Calculated properties

Cs2PtCl3F3 (#42) was studied in r²SCAN+SOC (remark: doubtful: the cell and its end members may not have kept one structure), where its ΔE_mix vs. Fm-3m Cs2PtF6 and Fm-3m Cs2PtCl6 equals 32.77 meV/atom.
Within HSEsol, Cs2PtClF5 (I4mm) (remark: doubtful: it includes the strain energy of another functional's geometry) is found to have a ΔE_mix vs. Fm-3m Cs2PtF6 and Fm-3m Cs2PtCl6 of 19.32 meV/atom.